Calculated properties

We ran SCAN+rVV10 on orthorhombic scandium gallium nitride (ScGaN2) (space group Pmc21, orthorhombic) (on the lattice of ScAlN2) (remark: doubtful: it relaxed to a cell whose proportions differ from the given one's by over 8%) and found that its calculated smallest direct gap is 2.746 eV.
When tetragonal CsMg4PAs2 (space group P4/mmm, tetragonal) (-2% biaxial strain in the (100) plane) is calculated with HSE, the calculated smallest direct gap is 1.849 eV, the energy relative to the unstrained cell is 4.826 meV/atom and the mean in-plane stress, positive in tension is -1.516 GPa.
When LaYO3 (space group P3m1) is calculated with r²SCAN, the calculated smallest direct gap is 4.885 eV.
We ran HSE on triclinic K4PdP2S8 (space group P-1, triclinic) and found that its calculated smallest direct gap is 2.929 eV.
We ran B3PW91 on monoclinic barium strontium silver selenide (Ba3SrAg4Se6) (space group Cm, monoclinic) (-0.5% biaxial strain in the (100) plane) and found that its calculated smallest direct gap is 2.324 eV.
We ran DD-RSH-CAM on CsYS2 (space group R-3m) (on the lattice of CsLaS2) and found that its calculated smallest direct gap is 4.367 eV.
When monoclinic rubidium gallium scandium oxide (Rb2GaScO4) (space group P2/m, monoclinic) is calculated with DFT-LDA, the calculated smallest direct gap is 2.911 eV.
We ran PBE0 on monoclinic Pb2Cd2S3Te (space group Cm, monoclinic) (+1.6% uniaxial strain along [010]) and found that its calculated smallest direct gap is 2.349 eV.
When rhombohedral Be2Zn3S2Se3 (space group R3m, rhombohedral) is calculated with r2SCAN50, the calculated smallest direct gap is 5.853 eV.
We ran r2SCAN+SOC on tetragonal Al4NSb3 (space group I-42m, tetragonal) (+3% uniaxial strain along [110]) and found that its calculated smallest direct gap is 0.475 eV.
We ran HSE on BaSrLa4Ca2O10 (space group I422) and found that its calculated smallest direct gap is 4.480 eV.
We ran DD-r2SCANH on monoclinic lithium thorium tin selenide (Li2ThSnSe4) (space group P2/m, monoclinic) (-3% biaxial strain in the (001) plane) and found that its calculated smallest direct gap is 1.516 eV.